Simulation summary

At the PET-OMat-S (machine-learned potential) level, white tin (tin) (-1.2% isotropic strain within the (100) plane) shows a strain energy per atom of 1.292 meV per atom and an avg. in-plane stress (+ = tension) of -0.665 GPa. At the DFT-PBEsol level, PtSi2 [Pnnm] shows an average volume per atom of 16 Å³/atom. According to DFT-PBEsol, tetragonal In3BP4 [P-4m2] has a Voigt–Reuss–Hill shear modulus of 36.70 GPa, a polycrystalline Young's modulus (Hill) of 95.44 GPa, an elastic stiffness constant C11 of 129.4 GPa, an elastic stiffness constant C12 of 39.23 GPa and an elastic stiffness constant C13 of 62.32 GPa. According to evGW@r²SCAN, trigonal MgZn3Se2Te2 [P3m1] (-2.4% isotropic strain within the (0001) plane) has a calculated band-gap energy of 2.2 eV. At the DFT (LDA) level, ScSn2TaO6 [Amm2] shows a calculated band-gap energy of 2.2 eV. According to DFT-HSE06, tetragonal SrSnSe2 [P4/mmm] (remark: doubtful: it includes the strain energy of another functional's geometry) has a ΔH_mix relative to SnSe (Fm-3m) and SrSe (Fm-3m) of 77.06 meV per atom. According to SCAN, tetragonal Cs6Ag3AuI2 [I4mm] (remark: doubtful: it includes the strain energy of another functional's geometry) has an enthalpy of formation of -0.6 eV/atom. At the DFT-HSE06 level, orthorhombic strontium orthosilicate [Fddd] shows a calculated band-gap energy of 5.7 eV. At the PET-OMat-S (machine-learned potential) level, tetragonal HfV4Mo3 [P4/mmm] shows a bulk modulus of 180 GPa. According to DFT-PBEsol, cubic ZrV4W [F-43m] (remark: without LO-TO splitting) has a highest Γ-point phonon frequency of 353 cm-1. At the DFT-HSE06 level, trigonal Sr3SSe2 [P-3m1] shows a calculated Eg (direct) of 3.728 eV. According to HISS, Au2AgZn [P4/mmm] (at 9 GPa) (remark: without LO-TO splitting) has a highest Γ-point phonon frequency of 195 cm-1. At the DFT-HSE06 level, rhombohedral cesium dichlorobromide [R-3m] (remark: without LO-TO splitting) shows a highest Γ-point phonon frequency of 279 cm-1. At the PET-OMat-S (machine-learned potential) level, tetragonal Ti2Ir [I4/mmm] shows a wavenumber of the lowest-lying optical phonon at the Brillouin zone centre (negative if imaginary) of 169.2 cm-1. According to r²SCAN+D3(BJ)+SOC, tetragonal AlYSn2 [I4/mmm] (constrained to the MgYSn2 lattice) has a density of states within about 0.2 eV of the Fermi energy of 0.390 states/eV per atom and an average electron speed at the Fermi level of 8.035 10⁵ m/s. According to DFT (LDA), hexagonal ScZr5 [P-62m] (remark: doubtful: it includes the strain energy of another functional's geometry) has an enthalpy of formation of 0.0 eV/atom. At the DFT-HSE06 level, tetragonal PbSiGe6 [I-4] shows an average volume per atom of 24 Å³/atom. According to MS-PBEl, tetragonal Sr2CuO4 [I4/mmm] has a density of states within about 0.2 eV of the Fermi energy of 0.311 states/eV per atom. According to DFT-r2SCAN, orthorhombic MnFeCo6B4 [Amm2] has a density of states within about 0.4 eV of the Fermi energy of 0.487 states/eV per atom, a spin polarisation near the Fermi level of -35.60 %, a maximum phonon frequency at Γ (simulation cell) of 583.4 cm-1, a maximum spin magnetic moment on a single atom of 2.979 Bohr magnetons and a ΔH_mix relative to MnCo3B2 (Fmm2) and FeCo3B2 (Fmm2) of -5.392 meV per atom. At the DFT-HSE06 level, orthorhombic Tl2Na2TiTe4 [C222] shows a calculated Eg (direct) of 2.233 eV. According to DFT (LDA), cubic PtCd2 [Fm-3m] has a density of states within about 0.2 eV of the Fermi energy of 0.309 states/eV per atom and an average electron speed at the Fermi level of 10.52 10⁵ m/s. According to QSGW, NaGeP [P3m1] has a calculated Eg (direct) of 2.726 eV. At the MACE-MPA-0 (machine-learned potential) level, Sc2PtAg [P4/mmm] shows an enthalpy of formation of -0.8 eV/atom. According to DFT-PBEsol, Cu2HgSnTe4 [I-42m] (+1.5% shear strain between [110] and [001]) has a strain energy per atom of 0.571 meV per atom and a τ of 0.414 GPa. According to DFT-PBEsol, trigonal PtAgCu [P3m1] has an average volume per atom of 14 Å³/atom. According to DFT-PBEsol, MgHg3Se2Te2 [Cmm2] has an average volume per atom of 31 Å³/atom. At the rev-vdW-DF2 level, tetragonal Nb7Au [P4/mmm] shows an average volume per atom of 18 Å³/atom. According to DFT-r2SCAN, HfCu3S4 [I-42m] has an average volume per atom of 19 Å³/atom. According to r²SCAN+D3(BJ), monoclinic Ge2STeSe2 [Cm] has a mean Ge-site bond distance (CN = 4) of 2.391 Å. According to WC, Ti2NiGa [P4/mmm] (on the lattice of Sc2NiGa) has a density of states within about 0.2 eV of the Fermi energy of 1.364 states/eV per atom, an average electron speed at the Fermi level of 1.719 10⁵ m/s, a spin polarisation near the Fermi level of 11.43 % and a maximum spin magnetic moment on a single atom of 0.314 Bohr magnetons. At the DFT-PBEsol level, tetragonal Sc2Si [I4/mcm] shows an elastic stiffness constant C33 of 110.9 GPa, an elastic stiffness constant C44 of 63.27 GPa, a Poisson's ratio νH in the Hill approximation of 0.290, an isotropic aggregate VP of 6.569 km s⁻¹, an isotropic aggregate VS of 3.574 km s⁻¹ and a Debye temperature from elastic wave velocities of 439.2 K. At the PET-MAD-S 1.6 (machine-learned potential) level, tetragonal Pd7In [I4/mmm] (+3% strain applied along the [100] axis) shows a strain energy per atom of 3.583 meV per atom and a σ_uniaxial (tensile > 0) of 2.574 GPa.